Formula, Case, Theory, Remark, Quadrupole coupling C_Q of ¹¹⁵In [MHz]
amorphous InGaZnO4 of low density (4.75 g/cm³), "In atom (bonded to 4 O and 1 H; to 5 O without the defect; 1.84 Å from the defect) at an O vacancy holding two H (charge 0; as two H on metals; the missing O was bonded to 2 In and 1 Zn; nearest metals In at 2.1 Å, In at 2.5 Å, Zn at 2.5 Å, Zn at 2.6 Å and Zn at 3.7 Å)", HSE06 on r2SCAN geometries, "such values missed their lab check, which had only other elements; a learned potential made the glass", -290